[r2SCAN+rVV10] InAl3Te4 (space group P63mc), at 300 K: median velocity of phonons carrying heat along the worst-conducting direction = 1.1 km/s, median lifetime of heat-carrying phonons along the direction of lowest thermal conductivity = 74 ps
[r²SCAN] Rb2LiPO4 (space group Cmc2_1, #36), for T = 300 K: median velocity of phonons carrying heat along the worst-conducting direction = 1.5 km/s, median lifetime of heat-carrying phonons along the direction of lowest thermal conductivity = 4.6 ps
[r²SCAN] CsNaHfO3 (space group Cmcm), at 600 K: median velocity of phonons carrying heat along the worst-conducting direction = 1.6 km/s, median lifetime of heat-carrying phonons along the direction of lowest thermal conductivity = 7.5 ps
[r²SCAN] CuZn2(AsO4)2 (space group P-1), at 300 K: median phonon group velocity (heat-carrying modes, κ_max direction) = 2.1 km/s, median phonon scattering time for heat-carrying modes in the direction of best heat conduction = 10 ps
[r²SCAN] Cu2ZrTe2S (space group C2/m, #12), for T = 300 K: median velocity of phonons carrying heat along the worst-conducting direction = 1.3 km/s, median lifetime of heat-carrying phonons along the direction of lowest thermal conductivity = 42 ps
[r²SCAN] LiAg3Ru2O6 (space group C2/m, #12), for T = 600 K: median velocity of phonons carrying heat along the worst-conducting direction = 1.7 km/s, median lifetime of heat-carrying phonons along the direction of lowest thermal conductivity = 5.6 ps
[r²SCAN] K2LiAlP2 (space group Ibam, #72), for T = 300 K: median velocity of phonons carrying heat along the worst-conducting direction = 1.8 km/s, median lifetime of heat-carrying phonons along the direction of lowest thermal conductivity = 14 ps
[r2SCAN+rVV10] MoTeSe (space group R3m), at 600 K: median velocity of phonons carrying heat along the worst-conducting direction = 1.1 km/s, median lifetime of heat-carrying phonons along the direction of lowest thermal conductivity = 54 ps
[r2SCAN+rVV10] LuSBr (space group Pmmn, #59), for T = 300 K: median phonon group velocity (heat-carrying modes, κ_max direction) = 1.5 km/s, median phonon scattering time for heat-carrying modes in the direction of best heat conduction = 18 ps
[r²SCAN] potassium triniobate (space group Cmcm, #63), for T = 300 K: median velocity of phonons carrying heat along the worst-conducting direction = 2.1 km/s, median lifetime of heat-carrying phonons along the direction of lowest thermal conductivity = 27 ps
[r²SCAN] NaCuC2 (space group P4/mmm, #123), for T = 300 K: median velocity of phonons carrying heat along the worst-conducting direction = 1.6 km/s, median lifetime of heat-carrying phonons along the direction of lowest thermal conductivity = 9.3 ps
[r2SCAN+rVV10] zirconium disulfide (space group R-3m, #166), for T = 300 K: median phonon group velocity (heat-carrying modes, κ_max direction) = 3.2 km/s, median phonon scattering time for heat-carrying modes in the direction of best heat conduction = 15 ps
[r²SCAN] ZnWN2 (space group P6_3/mmc, #194), for T = 600 K: median phonon group velocity (heat-carrying modes, κ_max direction) = 2.2 km/s, median phonon scattering time for heat-carrying modes in the direction of best heat conduction = 2.5 ps
[r2SCAN+rVV10] Y2Cl3 (space group C2/m), at 600 K: median velocity of phonons carrying heat along the worst-conducting direction = 1.5 km/s, median lifetime of heat-carrying phonons along the direction of lowest thermal conductivity = 7.1 ps
[r²SCAN] BaVO3Cl (space group Pnma, #62), for T = 600 K: median velocity of phonons carrying heat along the worst-conducting direction = 1.8 km/s, median lifetime of heat-carrying phonons along the direction of lowest thermal conductivity = 3.4 ps
[r²SCAN] NdBi2O4Br (space group P4/mmm), at 300 K: median phonon group velocity (heat-carrying modes, κ_max direction) = 1.8 km/s, median phonon scattering time for heat-carrying modes in the direction of best heat conduction = 15 ps